Within DFT-PBEsol, a substitutional Zr impurity at the Ti site in ordered Hf0.75Ti0.25N (Pm-3m) (site fraction 1/4) is found to have an a-axis lattice constant of 4.452 Å, a doped-site bond distance d_avg, averaged over the 6 nearest neighbours of 2.280 Å and a per-atom volume change ΔV/V0 of 1.133 %.
Within DFT-PBE, a (11-20) slab of WC-type MoC (slab thickness = 8.7 Å) is found to have a mean density of states in a window of roughly ±0.2 eV centred on EF of 0.467 states/eV per atom.
Within DFT (LDA), the (11-20) surface of Si2GeSn (P3m1) (4.0 Å film, hydrogen-capped) is found to have an electron affinity (EA) of 3.15 eV.
Within PET-MAD-S 1.6 (machine-learned potential), Sr substituting for Ba in trigonal BaSi2 (P-3m1) (1 in 9) is found to have an energy of substitution of 0.18 eV.
Within DFT-r2SCAN, a neutral Pt-on-Co antisite in CoPt3Ge2Si2 (Pm) (32-atom cell, from the pure elements) (remark: doubtful: it includes the strain energy of another functional's geometry) is found to have an E_form of -0.33 eV.
Within SevenNet-l3i5+D3(BJ) (machine-learned potential), a neutral O self-interstitial in Al2AsPO8 (P222) (24-site supercell, all Δμ = 0 relative to the elemental phases) is found to have an E_form of 1.05 eV.
Within DFT-PBEsol, ordered GaAl0.25In0.75O3 (R3) is found to have a me* of 0.19 m_e.
Within DFT (LDA), cubic CsCdCl3 is found to have a B0 of 44 GPa.